{"compound": "orthorhombic Li₄CuNBr₂", "space_group": "#71", "system": "(100) slab, thickness t = 7.3 Å", "method": "r2SCAN+D4", "IP [eV]": 3.55}
{"compound": "Ba3Lu2O6", "space_group": "I4/mmm", "system": "(101) surface, 12.6 Å film", "method": "EV93", "IP [eV]": 3.60}
{"compound": "Sb₃AsS₆", "system": "Se_S defect (site 4 of 6) in a sheet, 1-in-18 replacement", "method": "HISS", "remark": "doubtful: it relaxed to a cell whose proportions differ from the given one's by over 8%", "IP [eV]": 6.34}
{"compound": "tetragonal GeSi₄", "space_group": "#141", "system": "(001) slab, 6.8 Å film with H-terminated surfaces", "method": "MS1", "IP [eV]": 5.49}
{"compound": "orthorhombic Ga₂AlP₂Sb", "space_group": "#44", "system": "(100) slab, thickness t = 8.0 Å", "method": "LDA", "IP [eV]": 5.41}
{"compound": "CaMg2AsSb", "space_group": "P3m1", "system": "(11-20) surface, 6.7 Å film", "method": "HSEsol", "IP [eV]": 4.85}
{"compound": "monoclinic Zn₃Se₂Te", "space_group": "#9", "system": "(010) slab, thickness t = 6.1 Å", "method": "PBEsol", "IP [eV]": 5.56}
{"compound": "TaMoReSe6", "space_group": "Cm", "system": "sheet, 1 layer", "method": "optB88-vdW", "IP [eV]": 5.26}
{"compound": "monoclinic RhTeCl", "space_group": "#12", "system": "freestanding sheet, 2-layer", "method": "optB88-vdW", "IP [eV]": 5.41}
{"compound": "orthorhombic GeO (germanium(II) oxide)", "space_group": "#29", "system": "freestanding sheet, 2-layer", "method": "TM", "IP [eV]": 5.37}
{"compound": "monoclinic Ba₂Cu₂O₃", "space_group": "#12", "system": "(100) slab, thickness t = 19.4 Å", "method": "HSE06", "IP [eV]": 4.39}
{"compound": "RbK4F5", "space_group": "C2/m", "system": "(010) surface, 7.6 Å film", "method": "r2SCAN", "IP [eV]": 5.85}
{"compound": "monoclinic SrW₂O₆", "space_group": "#12", "system": "(010) slab, thickness t = 4.4 Å", "method": "r2SCAN", "IP [eV]": 6.57}
{"compound": "CaMgGe", "space_group": "Pnma", "system": "(100) surface, 18.5 Å film", "method": "r2SCAN+rVV10", "IP [eV]": 2.16}
{"compound": "rhombohedral MgHg₃S₃Se", "space_group": "#160", "system": "(112̄0) slab, thickness t = 8.3 Å", "method": "r2SCAN", "IP [eV]": 5.91}
{"compound": "hexagonal MgZnSSe", "space_group": "#186", "system": "(101̄0) slab, thickness t = 6.9 Å", "method": "r2SCAN", "IP [eV]": 6.28}
{"compound": "CrI₃ (chromium(III) iodide)", "system": "Mn_Cr defect in a sheet, 1-in-8 replacement", "method": "HSE06", "IP [eV]": 6.34}
{"compound": "HCdOF", "system": "(010) film, about 11 Å thick (on the ordered crystal's own axes)", "method": "mTASK", "IP [eV]": 6.72}
{"compound": "trigonal Mn₂ZnO₆", "space_group": "#162", "system": "(112̄0) slab, thickness t = 9.6 Å", "method": "r2SCAN", "IP [eV]": 6.96}
{"compound": "Cd3Zn2S2Te3", "space_group": "R3m", "system": "(11-20) surface, 4.3 Å film", "method": "GAM", "IP [eV]": 5.57}
{"compound": "trigonal SrBeSbH", "space_group": "#156", "system": "(112̄0) slab, thickness t = 8.4 Å", "method": "HSE06", "IP [eV]": 4.67}
{"compound": "monoclinic Sr₂Ta₂O₇ (strontium pyrotantalate)", "space_group": "#12", "system": "(110) slab, thickness t = 11.2 Å", "method": "vdW-DF3-opt1", "IP [eV]": 6.18}
{"compound": "Zn2NI", "space_group": "Pnma", "system": "(100) surface, 9.5 Å film", "method": "HSE06", "IP [eV]": 6.39}
{"compound": "rhombohedral neodymium oxide fluoride", "space_group": "#166", "system": "(0001) slab, thickness t = 6.5 Å", "method": "r2SCAN", "IP [eV]": 5.18}